First-principles data

| crystal | symmetry | method | result |
|---|---|---|---|
| Tl2AgSn3S8 | R3m | r²SCAN+rVV10 | centroid of the occupied Sn 5s PDOS (E_F = 0) -8.60 eV; 5p orbital population per Sn atom (occupied states) 2.0; 3p orbital population per S atom (occupied states) 4.6; centroid of the occupied S 3p PDOS (E_F = 0) -2.96 eV |
| MnGaCr2Te6 | R3 | r²SCAN+rVV10 | centroid of the occupied Cr 3d PDOS (E_F = 0) -2.37 eV; 5s orbital population per Te atom (occupied states) 1.8; centroid of the occupied Te 5s PDOS (E_F = 0) -11.42 eV; 5p orbital population per Te atom (occupied states) 4.4; centroid of the occupied Te 5p PDOS (E_F = 0) -2.95 eV |
| La5Ge2Sb2 | Cmce | r²SCAN+rVV10 | centroid of the occupied Ge 4p PDOS (E_F = 0) -1.72 eV; 5s orbital population per Sb atom (occupied states) 1.5; centroid of the occupied Sb 5s PDOS (E_F = 0) -9.21 eV; 5p orbital population per Sb atom (occupied states) 3.7; centroid of the occupied Sb 5p PDOS (E_F = 0) -2.44 eV |
| UAsSe | P4/nmm | DFT-r2SCAN | centroid of the occupied As 4p PDOS (E_F = 0) -3.09 eV; 4p orbital population per Se atom (occupied states) 4.4; centroid of the occupied Se 4p PDOS (E_F = 0) -3.53 eV |
| Y3GeSe2 | P-3m1 | DFT-r2SCAN | centroid of the occupied Se 4p PDOS (E_F = 0) -4.92 eV |
| Y6SbP3Se2 | C2/m | DFT-r2SCAN | centroid of the occupied P 3p PDOS (E_F = 0) -3.30 eV; 4p orbital population per Se atom (occupied states) 4.7; centroid of the occupied Se 4p PDOS (E_F = 0) -4.55 eV |
| K2TlPbBr6 | P21/c | r²SCAN+rVV10 | centroid of the occupied Pb 6s PDOS (E_F = 0) -7.09 eV; 6p orbital population per Pb atom (occupied states) 1.5; 4p orbital population per Br atom (occupied states) 5.5; centroid of the occupied Br 4p PDOS (E_F = 0) -2.22 eV |
| ScZrCS | P-6m2 | DFT-r2SCAN | centroid of the occupied S 3p PDOS (E_F = 0) -4.62 eV |